Simulation summary

Crystal, Case, Theory, Remark, Result
O-site vacancy in 3:1 In:Ga amorphous oxide (cation atomic ratio), site-averaged, HSE06 (relaxed in HSE06) + transition-state theory with r2SCAN prefactors, "a learned potential made the glass; not checked against measurements; leaves out hops that are too fast for the theory, which lowers the mean", "base-10 logarithm of the transition-state-theory rate (per second) for the lowest-barrier vacancy hop, q = +2, 100 °C 5.8"
interstitial F in amorphous In-Ga-Zn oxide (In:Ga:Zn = 1:1:2), mean over sites, HISS + transition-state theory with r2SCAN prefactors, a learned potential made the glass; not checked against measurements; a lower hop is often missed; one hop doesn't show how mobile it is, "log10 Γ for the lowest-barrier hop of F to another site, Γ in s⁻¹, q = -1, 100 °C -2.4; log10 Γ for the lowest-barrier hop of F to another site, Γ in s⁻¹, q = -1, 250 °C 2.0; log10 Γ for the lowest-barrier hop of F to another site, Γ in s⁻¹, q = -1, 400 °C 4.4"
interstitial H in amorphous InGaZnO4, mean over sites, HSE06 (relaxed in HSE06) + transition-state theory with r2SCAN prefactors, "a learned potential made the glass; not checked against measurements; leaves out hops that are too fast for the theory, which lowers the mean", "base-10 logarithm of the transition-state-theory rate (per second) of the lowest-barrier proton migration step to another O, q = +1, 400 °C 8.4"
interstitial oxygen in amorphous indium gallium zinc oxide (In:Ga:Zn = 1:2:1), site-averaged, HSE06 + transition-state theory with r2SCAN prefactors, a learned potential made the glass; not checked against measurements; it may sooner change its charge at some sites; a lower hop is often missed, "log10 ν for the lowest-barrier move of the extra oxide ion, ν in s⁻¹, q = -2, at 100 °C 1.2; log10 ν for the lowest-barrier move of the extra oxide ion, ν in s⁻¹, q = -2, at 250 °C 4.6; log10 ν for the lowest-barrier move of the extra oxide ion, ν in s⁻¹, q = -2, at 400 °C 6.6"
O-site vacancy in 5:1 In:Mg amorphous oxide (cation atomic ratio), site-averaged, HSE06 (relaxed in HSE06) + transition-state theory with r2SCAN prefactors, a learned potential made the glass; not checked against measurements, "base-10 logarithm of the transition-state-theory rate (per second) for the lowest-barrier vacancy hop, q = +2, 100 °C 4.7; base-10 logarithm of the transition-state-theory rate (per second) for the lowest-barrier vacancy hop, q = +2, 250 °C 7.1; base-10 logarithm of the transition-state-theory rate (per second) for the lowest-barrier vacancy hop, q = +2, 400 °C 8.4"
O-site vacancy in 1:5 In:Ga amorphous oxide (cation atomic ratio), site-averaged, r2SCAN + transition-state theory, "a learned potential made the glass; not checked against measurements; leaves out hops that are too fast for the theory, which lowers the mean", "base-10 logarithm of the transition-state-theory rate (per second) for the lowest-barrier vacancy hop, q = +2, 100 °C 2.9; base-10 logarithm of the transition-state-theory rate (per second) for the lowest-barrier vacancy hop, q = +2, 250 °C 5.7; base-10 logarithm of the transition-state-theory rate (per second) for the lowest-barrier vacancy hop, q = +2, 400 °C 7.3"
V_O in a-In-Ga-Zn-O (In:Ga:Zn = 1:3:2), site-averaged, DD-PBE0 + transition-state theory with r2SCAN prefactors, a learned potential made the glass; not checked against measurements; in r2SCAN it would probably ionise first at some sites; a larger cell would probably lower r2SCAN's barrier at some sites, "base-10 logarithm of the transition-state-theory rate (per second) for the lowest-barrier vacancy hop, q = 0, 100 °C -5.7; base-10 logarithm of the transition-state-theory rate (per second) for the lowest-barrier vacancy hop, q = 0, 250 °C -0.2; base-10 logarithm of the transition-state-theory rate (per second) for the lowest-barrier vacancy hop, q = 0, 400 °C 2.9"
amorphous In₂O₃ with one O atom replaced by Cl, site-averaged, HISS + transition-state theory with r2SCAN prefactors, a learned potential made the glass; not checked against measurements; a lower hop is often missed; one hop doesn't show how mobile it is, "log10 Γ for the lowest-barrier hop of Cl to another site, Γ in s⁻¹, q = +1, 100 °C -2.9; log10 Γ for the lowest-barrier hop of Cl to another site, Γ in s⁻¹, q = +1, 250 °C 1.8; log10 Γ for the lowest-barrier hop of Cl to another site, Γ in s⁻¹, q = +1, 400 °C 4.4"
F on O's site in amorphous In-Ga-Zn oxide (In:Ga:Zn = 3:1:2), mean over sites, r2SCAN + transition-state theory, a learned potential made the glass; not checked against measurements; a lower hop is often missed; one hop doesn't show how mobile it is, "log10 Γ for the lowest-barrier hop of F to another site, Γ in s⁻¹, q = +1, 100 °C -4.0; log10 Γ for the lowest-barrier hop of F to another site, Γ in s⁻¹, q = +1, 250 °C 0.7; log10 Γ for the lowest-barrier hop of F to another site, Γ in s⁻¹, q = +1, 400 °C 3.3"
interstitial fluorine in amorphous indium gallium zinc oxide (In:Ga:Zn = 5:1:3), site-averaged, r2SCAN + transition-state theory, a learned potential made the glass; not checked against measurements; a lower hop is often missed; one hop doesn't show how mobile it is, "log10 Γ for the lowest-barrier hop of F to another site, Γ in s⁻¹, q = -1, 100 °C 0.6; log10 Γ for the lowest-barrier hop of F to another site, Γ in s⁻¹, q = -1, 250 °C 4.2; log10 Γ for the lowest-barrier hop of F to another site, Γ in s⁻¹, q = -1, 400 °C 6.1"
interstitial fluorine in amorphous indium gallium zinc oxide (In:Ga:Zn = 2:1:3), site-averaged, HSE06 + transition-state theory with r2SCAN prefactors, a learned potential made the glass; not checked against measurements; a lower hop is often missed; one hop doesn't show how mobile it is, "log10 Γ for the lowest-barrier hop of F to another site, Γ in s⁻¹, q = -1, 100 °C 0.3; log10 Γ for the lowest-barrier hop of F to another site, Γ in s⁻¹, q = -1, 250 °C 3.9; log10 Γ for the lowest-barrier hop of F to another site, Γ in s⁻¹, q = -1, 400 °C 6.0"
O interstitial in amorphous In-Zn-O (In:Zn = 1:5), site-averaged, r2SCAN + transition-state theory, a learned potential made the glass; not checked against measurements; it may sooner change its charge at most sites; a lower hop is often missed, "log10 of the lowest-barrier rate, s⁻¹, for relocating the O-O bond onto another O pair, charge state 0, T = 100 °C 0.7; log10 of the lowest-barrier rate, s⁻¹, for relocating the O-O bond onto another O pair, charge state 0, T = 250 °C 4.2; log10 of the lowest-barrier rate, s⁻¹, for relocating the O-O bond onto another O pair, charge state 0, T = 400 °C 6.2"
interstitial hydrogen in amorphous indium gallium zinc oxide (In:Ga:Zn = 10:1:1), site-averaged, r2SCAN + transition-state theory, a learned potential made the glass; not checked against measurements; in r2SCAN it would probably ionise first at some sites, "log10(k/s⁻¹) of the lowest-barrier metal-to-metal H hop at 100 °C, q = -1 2.0"
O interstitial in amorphous In-Ga-O (In:Ga = 2:1), site-averaged, HISS + transition-state theory with r2SCAN prefactors, a learned potential made the glass; not checked against measurements; it may sooner change its charge at most sites; a lower hop is often missed, "log10 of the lowest-barrier rate, s⁻¹, for relocating the O-O bond onto another O pair, charge state 0, T = 100 °C -10.0; log10 of the lowest-barrier rate, s⁻¹, for relocating the O-O bond onto another O pair, charge state 0, T = 250 °C -3.3; log10 of the lowest-barrier rate, s⁻¹, for relocating the O-O bond onto another O pair, charge state 0, T = 400 °C 0.3"
interstitial F in amorphous In-Ga-Zn oxide (In:Ga:Zn = 4:2:3), mean over sites, DD-PBE0 + transition-state theory with r2SCAN prefactors, a learned potential made the glass; not checked against measurements; a lower hop is often missed; one hop doesn't show how mobile it is, "log10 Γ for the lowest-barrier hop of F to another site, Γ in s⁻¹, q = -1, 100 °C -4.2; log10 Γ for the lowest-barrier hop of F to another site, Γ in s⁻¹, q = -1, 250 °C 0.8; log10 Γ for the lowest-barrier hop of F to another site, Γ in s⁻¹, q = -1, 400 °C 3.5"
interstitial O in amorphous Ga-Zn oxide (Ga:Zn = 1:1), mean over sites, DD-PBE0 + transition-state theory with r2SCAN prefactors, a learned potential made the glass; not checked against measurements; it may sooner change its charge at most sites; a lower hop is often missed, "log10 of the lowest-barrier rate, s⁻¹, for relocating the O-O bond onto another O pair, charge state 0, T = 100 °C -7.4; log10 of the lowest-barrier rate, s⁻¹, for relocating the O-O bond onto another O pair, charge state 0, T = 250 °C -1.5; log10 of the lowest-barrier rate, s⁻¹, for relocating the O-O bond onto another O pair, charge state 0, T = 400 °C 1.7"